r2SCAN meta-GGA predicts that an O atom (bonded to 3 Ga; 2.63 Å from the defect) at an O vacancy holding one H (charge +1; as H on metal; the missing O was bonded to 3 Ga; nearest metals Ga at 1.7 Å, Ga at 1.8 Å, Ga at 2.6 Å, Ga at 3.3 Å and Ga at 3.4 Å) in gallium zinc oxide (amorphous, 5 Ga per 1 Zn) (remark: not checked against measurements; a learned potential made the glass; includes a lasting rearrangement of the glass; without the cell's charged background, about 0.2 eV higher per unit of positive charge; with the core hole its sign may differ) has an initial-state O 1s binding-energy shift (relative to its element's mean in the defect-free film) of 0.26 eV and an initial-state O 1s binding-energy shift (relative to the same atom without the defect) of 0.28 eV.
r2SCAN meta-GGA gives an O atom (bonded to 3 In; 2.98 Å from the defect) at interstitial H (charge -1; as a hydroxyl; nearest metals Zn at 2.6 Å, In at 2.9 Å, In at 2.9 Å, Ga at 3.0 Å and In at 3.1 Å) in amorphous phase of In-Ga-Zn-O with 3:1:1 cation stoichiometry (remark: not checked against measurements; a learned potential made the glass; it may ionize in a larger cell; metals trap two of the electrons, and in HSE06 such forms are almost never as stable as charge +1; without the cell's charged background, about 0.2 eV higher per unit of positive charge; with the core hole its sign may differ) an initial-state O 1s binding-energy shift (relative to its element's mean in the defect-free film) of -0.09 eV and an initial-state O 1s binding-energy shift (relative to the same atom without the defect) of 0.06 eV.
r2SCAN meta-GGA predicts that an O atom (bonded to 2 Ga and 1 Zn; 2.81 Å from the defect) at interstitial H (charge -1; as H on metal; nearest metals Ga at 1.7 Å, Ga at 1.8 Å, Zn at 2.7 Å, Zn at 3.0 Å and Ga at 3.1 Å) in gallium zinc oxide (amorphous, 2 Ga per 1 Zn) (remark: not checked against measurements; a learned potential made the glass; usually not the lowest form at this charge; without the cell's charged background, about 0.2 eV higher per unit of positive charge; with the core hole its sign may differ) has an initial-state O 1s binding-energy shift (relative to its element's mean in the defect-free film) of -0.42 eV and an initial-state O 1s binding-energy shift (relative to the same atom without the defect) of -0.34 eV.
r2SCAN meta-GGA gives an O atom (bonded to 1 Ga and 3 Zn; 2.75 Å from the defect) at an O vacancy (charge +2; the missing O was bonded to 2 Ga and 1 Zn; nearest metals Zn at 1.6 Å, Ga at 2.2 Å, Ga at 2.6 Å, Zn at 3.2 Å and Ga at 3.3 Å) in gallium zinc oxide (amorphous, 1 Ga per 1 Zn) (remark: not checked against measurements; a learned potential made the glass; includes a lasting rearrangement of the glass; without the cell's charged background, about 0.2 eV higher per unit of positive charge; with the core hole its sign may differ) an initial-state O 1s binding-energy shift (relative to its element's mean in the defect-free film) of 0.07 eV and an initial-state O 1s binding-energy shift (relative to the same atom without the defect) of 0.26 eV.
r2SCAN meta-GGA predicts that an O atom (bonded to 1 In and 2 Ga; 2.16 Å from the defect) at interstitial H (charge -1; as H on metal; nearest metals Ga at 1.5 Å, Ga at 2.2 Å, Ga at 2.6 Å, Ga at 3.2 Å and Ga at 3.3 Å) in indium gallium oxide (amorphous, 1 In per 5 Ga) (remark: not checked against measurements; a learned potential made the glass; usually not the lowest form at this charge; without the cell's charged background, about 0.2 eV higher per unit of positive charge; with the core hole its sign may differ) has an initial-state O 1s binding-energy shift (relative to its element's mean in the defect-free film) of -0.05 eV and an initial-state O 1s binding-energy shift (relative to the same atom without the defect) of -0.16 eV.
r2SCAN meta-GGA gives an O atom (bonded to 3 Ga; 1.97 Å from the defect) at an O vacancy (charge +2; the missing O was bonded to 4 Ga; nearest metals Ga at 2.1 Å, Ga at 2.1 Å, Ga at 2.3 Å, Ga at 2.4 Å and Ga at 3.1 Å) in Ga2O3 in the amorphous state (remark: not checked against measurements; a learned potential made the glass; without the cell's charged background, about 0.2 eV higher per unit of positive charge; with the core hole its sign may differ) an initial-state O 1s binding-energy shift (relative to its element's mean in the defect-free film) of 0.96 eV and an initial-state O 1s binding-energy shift (relative to the same atom without the defect) of 0.80 eV.
r2SCAN meta-GGA predicts that an O atom (bonded to 2 In and 1 Zn; 2.92 Å from the defect) at an O vacancy (charge +2; the missing O was bonded to 2 In and 1 Ga; nearest metals Ga at 1.8 Å, In at 2.4 Å, In at 2.6 Å, Zn at 3.2 Å and In at 3.5 Å) in amorphous phase of In-Ga-Zn-O with 5:1:6 cation stoichiometry (remark: not checked against measurements; a learned potential made the glass; without the cell's charged background, about 0.2 eV higher per unit of positive charge; with the core hole its sign may differ) has an initial-state O 1s binding-energy shift (relative to its element's mean in the defect-free film) of 0.05 eV and an initial-state O 1s binding-energy shift (relative to the same atom without the defect) of 0.26 eV.
r2SCAN meta-GGA gives an O atom (bonded to 3 In and 1 Ga; 2.59 Å from the defect) at an O vacancy (charge +2; the missing O was bonded to 1 In and 2 Ga; nearest metals Ga at 2.1 Å, In at 2.2 Å, Ga at 2.6 Å, Ga at 2.8 Å and In at 3.6 Å) in indium gallium oxide (amorphous, 2 In per 1 Ga) (remark: not checked against measurements; a learned potential made the glass; includes a lasting rearrangement of the glass; without the cell's charged background, about 0.2 eV higher per unit of positive charge; with the core hole its sign may differ) an initial-state O 1s binding-energy shift (relative to its element's mean in the defect-free film) of 0.53 eV and an initial-state O 1s binding-energy shift (relative to the same atom without the defect) of 0.21 eV.
r2SCAN meta-GGA predicts that an O atom (bonded to 3 In and 1 Ga; 3.80 Å from the defect) at two interstitial H from a split H2 (charge 0; as one H on metal and a hydroxyl; the metals nearest to either H are In at 1.8 Å, Ga at 2.3 Å, In at 2.7 Å, In at 2.7 Å and In at 2.8 Å) in indium gallium oxide (amorphous, 1 In per 1 Ga) (remark: not checked against measurements; a learned potential made the glass; with the core hole its sign may differ) has an initial-state O 1s binding-energy shift (relative to its element's mean in the defect-free film) of 0.29 eV and an initial-state O 1s binding-energy shift (relative to the same atom without the defect) of 0.01 eV.
r2SCAN meta-GGA predicts that an O atom (bonded to 1 In and 2 Ga; 1.68 Å from the defect) at interstitial H (charge +1; as a hydroxyl; nearest metals Ga at 2.5 Å, Ga at 2.6 Å, Ga at 2.8 Å, Ga at 2.9 Å and In at 3.1 Å) in indium gallium oxide (amorphous, 1 In per 2 Ga) (remark: not checked against measurements; a learned potential made the glass; includes a lasting rearrangement of the glass; without the cell's charged background, about 0.2 eV higher per unit of positive charge; with the core hole its sign may differ) has an initial-state O 1s binding-energy shift (relative to its element's mean in the defect-free film) of 0.21 eV and an initial-state O 1s binding-energy shift (relative to the same atom without the defect) of 0.50 eV.
r2SCAN meta-GGA predicts that an O atom (bonded to 2 In and 2 Zn; to 2 In and 1 Zn without the defect; 2.94 Å from the defect) at interstitial H (charge -1; as H on metal; nearest metals Zn at 1.6 Å, Zn at 1.8 Å, Zn at 2.9 Å, In at 2.9 Å and In at 3.1 Å) in indium zinc oxide (amorphous, 2 In per 1 Zn) (remark: not checked against measurements; a learned potential made the glass; usually not the lowest form at this charge; without the cell's charged background, about 0.2 eV higher per unit of positive charge; with the core hole its sign may differ) has an initial-state O 1s binding-energy shift (relative to its element's mean in the defect-free film) of -0.40 eV and an initial-state O 1s binding-energy shift (relative to the same atom without the defect) of 0.01 eV.
r2SCAN meta-GGA predicts that an O atom (bonded to 3 In and 1 Ga; 2.85 Å from the defect) at an O vacancy (charge +2; the missing O was bonded to 4 In; nearest metals In at 2.5 Å, In at 2.6 Å, In at 2.7 Å, In at 2.8 Å and Ga at 2.9 Å) in indium gallium oxide (amorphous, 3 In per 1 Ga) (remark: not checked against measurements; a learned potential made the glass; without the cell's charged background, about 0.2 eV higher per unit of positive charge; with the core hole its sign may differ) has an initial-state O 1s binding-energy shift (relative to its element's mean in the defect-free film) of 0.20 eV and an initial-state O 1s binding-energy shift (relative to the same atom without the defect) of 0.03 eV.